Simulation summary

crystal & symmetry & system & method & remark & result \\
\hline
clean Ge(100)-p(2×2) with buckled dimers & - & surface Ge atom (bonded to 3 Ge, and to C of the adsorbate; 0.4 Å below the adsorbate-free surface's top heavy atom) beside reacted InMe3 (split into C2H6In (on Ge) and CH3 (on Ge)), surface coverage 0.78 nm⁻² & r²SCAN on r²SCAN+rVV10 geometries & other products may be lower & Bader charge on Ge in the ground state 0.40 e; Bader charge on Ge in the core-hole state, including the charge of the hole 0.07 e \\
rutile GeO2 & P42/mnm & vacancy of Ge next to a vacancy of O, charge -2, atom: Ge with 5 O at 1.73 to 1.94 Å, 2.1 Å from the defect & r2SCAN meta-GGA & - & ground-state Bader charge of Ge 2.49 e; Δq$_{Bader}$(Ge) relative to the pristine bulk -0.09 e \\